Calculated properties

Au8Fe3 in No. 12, spins alternating (010) planes by DFT (PBEsol) => net magnetization 0.00 Bohr magnetons per atom